DFT results

Mg segregated to the Σ7 (21-30)[0001] symmetric tilt GB in hexagonal close-packed Ru (with 1.64 solute atoms per square nanometre) was studied in RPBE (remark: the same calculation in r2SCAN missed its lab check), where its segregation energy from its most stable site in bulk Ru (negative if bound) (most stable site) equals -1.58 eV.